Calculated properties

Within DFT (LDA), tetragonal (P42/nmc) HfO2 with La on 6.25% of the cation sites and W on 3.12% of the cation sites (stress-free, one quasi-random Hf29La2WO64 cell) (remark: not checked against measurements; the tetragonal cell is distorted, and is tetragonal only on average) is found to have a ⟨ε∞⟩ of 5.28.
Within DFT-PBEsol, tetragonal (P42/nmc) HfO2 co-doped with 6.25 at.% Y and 6.25 at.% V (cation basis) (0 GPa, Hf28Y2V2O64 quasirandom supercell, single configuration) (remark: not checked against measurements; the tetragonal cell is distorted, and is tetragonal only on average) is found to have a ⟨ε∞⟩ of 5.26.
the P21/c monoclinic phase of Hf0.25Zr0.75O2 with La dopants at 6.25% of cation sites and charge-neutralizing O vacancies at 1.56% of sites (0 GPa, Zr23Hf7La2O63 quasirandom supercell, single configuration) was studied in DFT-HSE06 (remark: not checked against measurements), where its ⟨ε∞⟩ equals 4.43.
Within DFT-HSE06, (Ga, P) co-doped monoclinic Hf0.5Zr0.5O2 (P21/c) with 6.25% Ga and 6.25% P on the cation sites (0 GPa, Hf14Zr14Ga2P2O64 quasirandom supercell, single configuration) (remark: not checked against measurements) is found to have a ⟨ε∞⟩ of 4.23.
Within DFT-r2SCAN, Y- and Cl-doped o-ZrO2 (Pca2₁), Y on 3.12% of cation sites and Cl on 1.56% of anion sites (0 GPa, Zr31YO63Cl quasirandom supercell, single configuration) (remark: not checked against measurements) is found to have a ⟨ε∞⟩ of 5.03.
tetragonal (P42/nmc) ZrO2 co-doped with 12.5 at.% La and 6.25 at.% Mo (cation basis) (0 GPa, Zr26La4Mo2O64 quasirandom supercell, single configuration) was studied in DFT-PBEsol (remark: not checked against measurements; the tetragonal cell is distorted, and is tetragonal only on average), where its ⟨ε∞⟩ equals 5.59.
Within DFT-HSE06, the P21/c monoclinic phase of Hf0.25Zr0.75O2 with Ga dopants at 12.5% of cation sites and charge-neutralizing O vacancies at 3.12% of sites (0 GPa, Zr21Hf7Ga4O62 quasirandom supercell, single configuration) (remark: not checked against measurements) is found to have a ⟨ε∞⟩ of 4.33.
Within r²SCAN+rVV10, P42/nmc-phase ZrO2 whose cation sites are 6.25% Nd and whose O sites are 1.56% vacant, the vacancies compensating the dopant (epitaxially strained to the (111) plane of the polar phase at +2% biaxial strain, in its own lowest-energy orientation, single Zr30Nd2O63 SQS) (remark: not checked against measurements; the tetragonal cell is distorted, and is tetragonal only on average) is found to have a ⟨ε∞⟩ of 4.97.
(Ge, Ti) co-doped monoclinic ZrO2 (P21/c) with 6.25% Ge and 6.25% Ti on the cation sites (0 GPa, Zr28Ge2Ti2O64 quasirandom supercell, single configuration) was studied in DFT-PBEsol (remark: not checked against measurements), where its ⟨ε∞⟩ equals 5.40.
polar orthorhombic (Pca21) ZrO2 with Ca on 6.25% of the cation sites and Mo on 6.25% of the cation sites (stress-free, one quasi-random Zr28Ca2Mo2O64 cell) was studied in DFT (LDA) (remark: not checked against measurements), where its ⟨ε∞⟩ equals 5.70.
Within DFT-HSE06, the P21/c monoclinic phase of Hf0.5Zr0.5O2 with Tb dopants at 18.8% of cation sites and charge-neutralizing O vacancies at 4.69% of sites (0 GPa, Hf13Zr13Tb6O61 quasirandom supercell, single configuration) (remark: not checked against measurements) is found to have a ⟨ε∞⟩ of 4.22.
Within DFT-r2SCAN, polar orthorhombic (Pca21) Hf0.5Zr0.5O2 with Mg on 6.25% of the cation sites and W on 6.25% of the cation sites (stress-free, one quasi-random Hf14Zr14Mg2W2O64 cell) (remark: not checked against measurements) is found to have a ⟨ε∞⟩ of 4.92.
tetragonal (P42/nmc) ZrO2 co-doped with 6.25 at.% Sr and 12.5 at.% Ta (cation basis) (0 GPa, Zr26Ta4Sr2O64 quasirandom supercell, single configuration) was studied in r²SCAN+rVV10 (remark: not checked against measurements; the tetragonal cell is distorted, and is tetragonal only on average; the atoms moved further after the cell was relaxed, which leaves some stress), where its ⟨ε∞⟩ equals 4.98.
polar orthorhombic (Pca21) Hf0.5Zr0.5O2 with Y on 9.38% of the cation sites and V on 9.38% of the cation sites (stress-free, one quasi-random Hf13Zr13Y3V3O64 cell) was studied in DFT-HSE06 (remark: not checked against measurements; the polar phase is strongly distorted), where its ⟨ε∞⟩ equals 4.59.
Within r²SCAN+rVV10, cation–anion co-doped tetragonal Hf0.5Zr0.5O2 (P42/nmc) with Al on 6.25% of cation sites and F on 3.12% of anion sites (0 GPa, Hf15Zr15Al2O62F2 quasirandom supercell, single configuration) (remark: not checked against measurements) is found to have a ⟨ε∞⟩ of 4.76.
Within DFT-PBEsol, (Sc, Mo) co-doped monoclinic ZrO2 (P21/c) with 12.5% Sc and 6.25% Mo on the cation sites (0 GPa, Zr26Sc4Mo2O64 quasirandom supercell, single configuration) (remark: not checked against measurements) is found to have a ⟨ε∞⟩ of 5.56.
polar orthorhombic (Pca21) HfO2 with La on 3.12% of the cation sites and H on 1.56% of the anion sites (stress-free, one quasi-random Hf31LaO63H cell) was studied in DFT-r2SCAN (remark: not checked against measurements), where its ⟨ε∞⟩ equals 4.71.
(Y, Mo) co-doped monoclinic HfO2 (P21/c) with 6.25% Y and 3.12% Mo on the cation sites (0 GPa, Hf29Y2MoO64 quasirandom supercell, single configuration) was studied in DFT (LDA) (remark: not checked against measurements), where its ⟨ε∞⟩ equals 5.12.
Within DFT-r2SCAN, (Ca, W) co-doped monoclinic HfO2 (P21/c) with 3.12% Ca and 3.12% W on the cation sites (0 GPa, Hf30CaWO64 quasirandom supercell, single configuration) (remark: not checked against measurements) is found to have a ⟨ε∞⟩ of 4.60.
Within DFT (LDA), (Sr, Mo) co-doped monoclinic HfO2 (P21/c) with 3.12% Sr and 3.12% Mo on the cation sites (0 GPa, Hf30SrMoO64 quasirandom supercell, single configuration) (remark: not checked against measurements) is found to have a ⟨ε∞⟩ of 5.15.
Within DFT (LDA), P42/nmc-phase HfO2 whose cation sites are 12.5% Ho and whose O sites are 3.12% vacant, the vacancies compensating the dopant (0 GPa, Hf28Ho4O62 quasirandom supercell, single configuration) (remark: not checked against measurements; the tetragonal cell is distorted, and is tetragonal only on average; the cell is held, and may deform if free) is found to have a ⟨ε∞⟩ of 5.07.
Within DFT-HSE06, tetragonal (P42/nmc) Hf0.5Zr0.5O2 co-doped with 6.25 at.% Y and 6.25 at.% P (cation basis) (0 GPa, Hf14Zr14Y2P2O64 quasirandom supercell, single configuration) (remark: not checked against measurements; the tetragonal cell is distorted, and is tetragonal only on average) is found to have a ⟨ε∞⟩ of 4.39.
Within DFT-HSE06, tetragonal (P42/nmc) HfO2 co-doped with 6.25 at.% Mg and 6.25 at.% Mo (cation basis) (0 GPa, Hf28Mg2Mo2O64 quasirandom supercell, single configuration) (remark: not checked against measurements; the tetragonal cell is distorted, and is tetragonal only on average) is found to have a ⟨ε∞⟩ of 4.46.
Within DFT (LDA), (La, V) co-doped monoclinic ZrO2 (P21/c) with 9.38% La and 9.38% V on the cation sites (0 GPa, Zr26La3V3O64 quasirandom supercell, single configuration) (remark: not checked against measurements) is found to have a ⟨ε∞⟩ of 5.66.